DFT results

When BaMg2ZnGe (I4mm, tetragonal) is calculated with DFT-r2SCAN, the interband ε2 at 3 eV is 11 and the interband ε2 at 5 eV is 5.1.
When La6Pt2Se3S (C2/m, monoclinic) is calculated with r²SCAN+rVV10, the interband ε2 at 3 eV is 3.6 and the interband ε2 at 5 eV is 7.7.
When TaCuAl (Amm2, orthorhombic) is calculated with DFT-r2SCAN, the interband ε2 at 3 eV is 12 and the interband ε2 at 5 eV is 9.7.
When Mg3Pt2Sn2 (P6_3/mmc, hexagonal) is calculated with DFT-r2SCAN, the interband ε2 at 0.5 eV is 51, the interband ε2 at 0.75 eV is 38, the interband ε2 at 1 eV is 31, the interband ε2 at 1.25 eV is 25, the interband ε2 at 1.5 eV is 33 and the interband ε2 at 2 eV is 18.